DFT results

We ran PBE0-D3(BJ)//ωB97X-D3(BJ) on the gas-phase dissociative electron attachment e⁻ + GaMe2(dmae) → GaMe2 + dmae⁻ (dmae: 2-dimethylaminoethoxo) (remark: not checked against measurements) and found that its thermochemical threshold energy at 0 K is 2.87 eV.

When one Y atom on free-standing pristine graphene (where it lands) is calculated with r2SCAN+rVV10, the Bader charge of Y is 1.02 e and the shortest Y-C distance is 2.56 Å.

We ran transition-state theory on optB88-vdW//r2SCAN+rVV10 on the reaction HfCp2Me2 → Hf(C5H5)2Me* + Me* (HfCp2Me2 = bis(cyclopentadienyl)dimethylhafnium) on native oxide of tungsten, modeled as amorphous WO<sub>3</sub> with 4.1 OH per nm² (at a gas pressure of 10 Pa, in a 1.46 nm² simulation cell) (remark: r2SCAN+rVV10 missed its lab check on sticking probabilities; one patch of a glass that a learned potential made; the product can fall back, so it assumes a further step that takes 1 s; with estimated vibrations) and found that its log10 of the net rate per site in s⁻¹, ignoring competing reactions (150 °C) is 3.0, its log10 of the net rate per site in s⁻¹, ignoring competing reactions (250 °C) is 1.6, its log10 of the net rate per site in s⁻¹, ignoring competing reactions (350 °C) is -1.0 and its log10 of the net rate per site in s⁻¹, ignoring competing reactions (450 °C) is -2.9.

We ran ωB97M-V/SMD//B3LYP-D4 on the aqueous cleavage of the Si-F bond of Si(OH)3-F by water (helped by NH4⁺) (3 further explicit waters, etchant at 1 mol/L, associative path) (remark: this method missed its lab check) and found that its electronic energy of the product complex relative to the separated reactants is -22.5 kJ/mol.

We ran ωB97M-V without VV10//ωB97X-D3(BJ) on gaseous ZrCl2(NH2)2 (name: diamidodichlorozirconium) (remark: not checked against measurements) and found that its mean static electronic polarizability is 13.2 Å³.

When one Kr atom in OSG (SiCOH) with a Si-CH<sub>2</sub>-Si to Si-O-Si ratio of 1:3 (Si<sub>32</sub>C<sub>16</sub>O<sub>48</sub>H<sub>32</sub> cell) (one cell's bottleneck, ring composition 11 Si, 3 C, 8 O, center 0.95 Å from the nearest unperturbed host atom, shortest guest–host distance 2.43 Å (Kr–H)) is calculated with PBE0-D3(BJ) on r2SCAN+rVV10 geometries (remark: not checked against measurements; the glass is a bond-switching model), the barrier to permeation (highest point of the easiest path through the glass, relative to the free gas) is 1.61 eV and the barrier to diffusion (highest point of the easiest path through the glass, relative to the lowest site) is 1.93 eV.

When the reaction Mo(MeCp)(CO)2(NO) → Mo(MeCp)(CO)(NO)* + CO* (Mo(MeCp)(CO)2(NO) = dicarbonyl(methylcyclopentadienyl)(nitrosyl)molybdenum) at a full inhibitor layer of acetic acid (bound by AcOH → C2H3O2* + ½ H2; 7.4 per nm²), less one molecule per cell, on clean (110) facet of W (1.48 nm² supercell) is calculated with rev-vdW-DF2//r2SCAN+rVV10 (remark: not checked against measurements; other bonds change too; the inhibitors move aside, over an unknown barrier; the top may be a constrained point on the way into the layer), the transition-state energy (relative to the separated reactants) is 2.52 eV and the shift of the transition-state energy by the inhibitor (inhibited less uninhibited surface, each at its best site) is 8.31 eV.

When an O atom (bonded to 1 Ga and 3 Zn at 1.93 to 2.03 Å) in amorphous In-Ga-Zn oxide (In:Ga:Zn = 1:1:2) (defect-free, quenched sample 3) is calculated with LAK on r2SCAN geometries (remark: such values missed their lab check; a learned potential made the glass; the sign means little, as η is near 1), the quadrupole coupling C_Q of ¹⁷O is 0.96 MHz.

We ran HSE06 on r2SCAN geometries on an O atom (bonded to 2 In and 1 Ga; to 3 In and 1 Ga without the defect; 2.28 Å from the defect) at interstitial H (charge -1; as a hydroxyl; nearest metals Ga at 2.4 Å, In at 2.4 Å, Zn at 2.5 Å, Zn at 2.7 Å and In at 3.1 Å) in amorphous In-Ga-Zn oxide (In:Ga:Zn = 2:2:1) (remark: such values missed their lab check; a learned potential made the glass; metals trap two of the electrons, and in HSE06 such forms are almost never as stable as charge +1; includes a lasting rearrangement of the glass) and found that its quadrupole coupling C_Q of ¹⁷O is 3.97 MHz.

We ran r2SCAN + T-matrix and Boltzmann transport on interstitial As in C (Fd-3m) (charge +2, 1 unpaired electron, no free-carrier scattering, 1e20 defects/cm³) (remark: this method missed its lab check on dopants that give free carriers; leaves out scattering by the defect's spin or reorientation) and found that its reduction of the lattice thermal conductivity at 300 K is 84 % and its added thermal resistivity at 300 K is 2.2 m K/kW.

When aluminum-on-copper-site plus copper monovacancy pair in Al<sub>3</sub>Cu<sub>2</sub> (P-3m1) is calculated with RPBE + transition-state theory with r2SCAN vibrations (remark: the same calculation in r2SCAN missed its lab check on diffusion in compounds; a lower path may exist), the log10 of the defect's own diffusion coefficient in cm²/s at 300 °C (along c) is -12.3.

We ran GGA-PBEsol on randomly placed H atoms on N sites in ZrN (Fm-3m) (12.0 per 100 lattice sites, or 24% of the N sites) and found that its density of states at the Fermi level is 0.35 states/(eV atom).

When the reaction N-SiH2(NEt2)* + H → N-SiH(NEt2)* + H2 (hydrogen abstraction by a radical; following N-H* + SiH2(NEt2)2 → N-SiH2(NEt2)* + HNEt2; the grafted Si is bonded to one NH of the surface) on β-Si<sub>3</sub>N<sub>4</sub>(0001) surface with 6.0 NH<sub>2</sub>/nm² and 6.0 NH/nm² (1.50 nm² supercell) is calculated with rev-vdW-DF2//r2SCAN+rVV10 (remark: not checked against measurements; no saddle was found), the overall barrier (largest rise from any state to a later one, desorption included) is 0.07 eV.

We ran r²SCAN on HfO<sub>2</sub> in the polar orthorhombic phase (space group Pca2_1, No. 29) with uncompensated V_O on 3.12% of O sites ((001) film at 0% biaxial strain, Hf32O62 cell, lowest unconstrained path found for polarization reversal in 32 formula units) (remark: not checked against measurements; a path that begins at a vacancy wasn't tried) and found that its switching barrier is 40.4 meV per formula unit.

We ran r2SCAN-D4//ωB97X-D3(BJ) on gaseous WO(OH) (name: hydroxooxotungsten) (remark: not checked against measurements; a ground state's spin is unsure) and found that its adiabatic electron affinity is 1.11 eV and its anion vertical detachment energy is 1.20 eV.

When β-Ga2O3 (C2/m) with Hf on 2.5% of the Ga sites (9.5×10²⁰ cm⁻³) (periodic array of neutral dopants, site beside 6 O, at the undoped r2SCAN lattice, no spin-orbit coupling) is calculated with r²SCAN (remark: not checked against measurements), the Fermi level above the conduction band edge (undoped host with as many electrons in rigid bands) is 1.043 eV and the density of states at the Fermi level (undoped host with as many electrons in rigid bands) is 1.7e+21 per eV per cm³.